Calculated properties

Hg₂Cd₂ZnTe₅ (#119) / HSE06+SOC / intrinsic σ/τ at room temperature 7.1e-06 ×10¹⁸ per Ω m s / intrinsic σ/τ at 600 K 0.0074 ×10¹⁸ per Ω m s / intrinsic σ/τ at 900 K 0.094 ×10¹⁸ per Ω m s